{"compound": "LaAsSb", "space_group": "No. 129", "method": "DFT (r2SCAN)", "formation energy from the elements [eV/atom]": -1.04}
{"compound": "AgMnSnSe4", "space_group": "Imma", "method": "DFT (r2SCAN)", "average DOS within approximately ±0.4 eV of the Fermi level [states/eV per atom]": 0.301, "spin polarisation near the Fermi level [%]": 68.31, "maximum site-projected spin moment [Bohr magnetons]": 4.078}
{"compound": "Al4CuNi5", "space_group": "No. 123", "method": "LAK", "remark": "doubtful: it includes the strain energy of another functional's geometry", "formation energy from the elements [eV/atom]": -0.48}
{"compound": "Pd2PtMn", "space_group": "No. 123", "method": "PET-OMat-S (machine-learned potential)", "remark": "without LO-TO splitting", "maximum zone-center phonon frequency (no LO-TO splitting) [cm-1]": 209}